Simulation summary

5-layer stack of H-MoTe2 in AbA CaC AbA BcB CaC stacking, site order: bottom to top, uppercase = anion by rev-vdW-DF2 with spin-orbit coupling (remark: not checked against measurements) -> conduction band edge Ec at 0.60 of the Γ–K distance from the zone center, relative to the vacuum level on the upper side -4.272 eV, fraction of the CBM probability density in layer 1 from the bottom 15 %, fraction of the CBM probability density in layer 2 from the bottom 44 %, fraction of the CBM probability density in layer 3 from the bottom 29 %, fraction of the CBM probability density in layer 4 from the bottom 10 %, fraction of the CBM probability density in layer 5 from the bottom 2 %